1. ordered Cs$_{0.75}$Rb$_{0.25}$I [Cmmm, orthorhombic]: GGA-PBEsol formation energy from the elements -1.69 eV atom⁻¹
2. LiRh$_{2}$Al [Fm$\bar{3}$m, cubic]: GAM formation energy from the elements -0.51 eV atom⁻¹
3. NiRuAl$_{2}$ [I$\bar{4}$m2, tetragonal]: rVV10 formation energy from the elements -0.46 eV atom⁻¹
4. CaTiF$_{6}$ [Fm$\bar{3}$m, cubic]: GGA-PBEsol formation energy from the elements -3.67 eV atom⁻¹
5. CaMgSi [P4/nmm]: GGA-PBEsol formation energy from the elements -0.43 eV atom⁻¹
6. Mg3ZnTi2O8 [R-3m]: r²SCAN formation energy from the elements -2.96 eV atom⁻¹
7. ZrPtGe [P-62m]: MACE-MPA-0 (machine-learned potential) formation energy from the elements -0.92 eV atom⁻¹
8. Mn2InGa2 [Cmmm]: GGA-PBEsol (remark: not the ground state) formation energy from the elements 0.13 eV atom⁻¹
9. HfV$_{2}$N [P4/nmm, tetragonal]: GGA-PBEsol formation energy from the elements -0.95 eV atom⁻¹
10. Rh$_{2}$Cd$_{3}$AuZn$_{6}$ [I4mm, tetragonal]: vdW-DF-C09 (remark: doubtful: it includes the strain energy of another functional's geometry) formation energy from the elements -0.14 eV atom⁻¹
11. Rb$_{2}$YScS$_{4}$ [P$\bar{3}$m1, trigonal]: optB88-vdW formation energy from the elements -2.15 eV atom⁻¹
12. YPtAl [P$\bar{6}$2m, hexagonal]: r²SCAN formation energy from the elements -1.22 eV atom⁻¹
13. HfNi$_{5}$ [Cmmm, orthorhombic]: r²SCAN formation energy from the elements -0.25 eV atom⁻¹
14. Mg2Ge2PSb3 [C2]: HSE formation energy from the elements -0.18 eV atom⁻¹
15. Li4CdN2 [R-3m]: HSE (remark: doubtful: it includes the strain energy of another functional's geometry) formation energy from the elements -0.25 eV atom⁻¹
16. Co$_{2}$Pt$_{2}$NiAl [P4mm, tetragonal]: HSE (remark: doubtful: it includes the strain energy of another functional's geometry) formation energy from the elements -0.42 eV atom⁻¹
17. ordered Al$_{0.75}$Ga$_{0.25}$P$_{0.25}$As$_{0.25}$Sb$_{0.5}$ [Amm2, orthorhombic]: r²SCAN-L formation energy from the elements -0.38 eV atom⁻¹
18. LiH$_{3}$N$_{3}$C$_{3}$O$_{3}$Cl [R3m, rhombohedral]: GGA-PBEsol formation energy from the elements -0.93 eV atom⁻¹
19. Li2YAlSe2S2 [C2]: GGA-PBEsol formation energy from the elements -1.36 eV atom⁻¹
20. MgPtCu$_{4}$ [F$\bar{4}$3m, cubic]: HSE (remark: doubtful: it includes the strain energy of another functional's geometry) formation energy from the elements -0.22 eV atom⁻¹
21. WMo$_{2}$S$_{4}$Te$_{2}$ [Cm, monoclinic]: r²SCAN+D3(BJ) formation energy from the elements -0.77 eV atom⁻¹
22. Ba$_{2}$ZnO$_{3}$ [Immm, orthorhombic]: HSE formation energy from the elements -2.15 eV atom⁻¹
23. SnTiO$_{3}$ [P2$_{1}$/m, monoclinic]: r²SCAN+rVV10 formation energy from the elements -2.55 eV atom⁻¹
24. NaAlO$_{2}$ [I$\bar{4}$2d, tetragonal]: rVV10 formation energy from the elements -2.78 eV atom⁻¹ [measured: NaAlO2 (Pna21): formation enthalpy -1133 kJ/mol (298 K)]
25. Ag$_{2}$AuTeSe$_{3}$Br [Cm, monoclinic]: r²SCAN formation energy from the elements -0.14 eV atom⁻¹
26. AgCuCdGeSe4 [I-4]: SOGGA formation energy from the elements -0.26 eV atom⁻¹
27. KNaYScSe$_{4}$ [P2/m, monoclinic]: GGA-PBEsol formation energy from the elements -1.65 eV atom⁻¹
28. NaBHfO4 [I-4]: HSE formation energy from the elements -2.73 eV atom⁻¹
29. FeSb$_{2}$ [I4/mcm, tetragonal]: PET-OMat-S (machine-learned potential) formation energy from the elements 0.15 eV atom⁻¹ [measured: FeSb2 (Pnnm): formation enthalpy -0.0522 eV/atom (298 K)]
30. Hg$_{2}$Ag$_{3}$ [C2/m, monoclinic]: LDA (remark: doubtful: it includes the strain energy of another functional's geometry) formation energy from the elements -0.01 eV atom⁻¹
31. TaAgCo$_{2}$ [P4/mmm, tetragonal]: GGA-PBEsol formation energy from the elements 0.01 eV atom⁻¹
32. InSbSe4 [C2/m]: PET-OMAD-S (machine-learned potential) formation energy from the elements -0.25 eV atom⁻¹